DFT results

compound, system, functional, work function Φ [eV]
tantalum disulfide, "2D sheet, 2L, θ = 180°, S atop Ta", DFT (LDA), 6.27